Calculated properties

Q: What does HSE06 ΔSCF on r2SCAN geometries give for a Ga atom (with a share of the trapped electrons; neighbours O at 1.88, 1.90 and 1.94 Å; nearest metal Zn at 2.53 Å; 1.61 Å from the defect) at an O vacancy (charge 0; the missing O was bonded to 1 Ga and 3 Zn; nearest metals Ga at 1.6 Å, Zn at 1.6 Å, Zn at 2.1 Å, Zn at 2.4 Å and Ga at 3.4 Å) in amorphous indium gallium zinc oxide with an atomic ratio of In:Ga:Zn = 1:3:6 (remark: not checked against measurements; a learned potential made the glass)?
A: The E_B(Ga 2p) − ⟨E_B(Ga 2p, defect-free film)⟩ is -0.63 eV.

Q: What does HSE06 ΔSCF on r2SCAN geometries give for a Ga atom (neighbours O at 1.81, 1.89 and 1.90 Å; H at 1.62 Å; nearest metal Zn at 3.05 Å; 1.62 Å from the defect) at an O vacancy holding one H (charge +1; as H on metal; the missing O was bonded to 2 Ga and 1 Zn; nearest metals Ga at 1.8 Å, Zn at 2.1 Å, Ga at 2.8 Å, Zn at 2.9 Å and Ga at 3.2 Å) in amorphous gallium zinc oxide with an atomic Ga:Zn ratio of 1:1 (remark: not checked against measurements; a learned potential made the glass; without the cell's charged background, about 0.2 eV higher per unit of positive charge)?
A: The E_B(Ga 2p) − ⟨E_B(Ga 2p, defect-free film)⟩ is 0.40 eV.

Task: estimate the r2SCAN ΔSCF result for a lanthanum–gallium defect pair (La_Al–Ga_Al) in α-aluminium oxide (charge 0, atom: Ga with 6 O at 1.88 to 2.07 Å, part of the defect) (remark: such values missed their lab check, which had only other elements).
Answer: Ga 2p core-level shift with respect to Ga_Al in the 0 charge state -0.12 eV, Ga 2p initial-state CLS vs. Ga_Al (q = 0) -0.11 eV and final-state component of the Ga 2p CLS (vs. Ga_Al with q = 0) -0.01 eV

Q: What does PBEsol ΔSCF on HSE06 geometries give for a Ga atom (bonded to 3 N at 1.91 to 1.95 Å; 1.9 Å from the defect's centre; 3.5 Å into the GaN from the interface) at an N vacancy (charge +1; 4.4 Å into the GaN from the interface) in a stack of SiO2 on GaN(1-100) (remark: atoms' shifts narrowly missed their lab check; one small model of the interface)?
A: The E_B(Ga 2p) − ⟨E_B⟩(Ga 2p inside defect-free GaN) is 0.55 eV, the Ga 2p initial-state shift with respect to the average binding energy in the interior of the GaN without the defect is 0.92 eV and the screening part of ΔBE(Ga 2p) vs. avg. BE inside defect-free GaN is -0.37 eV.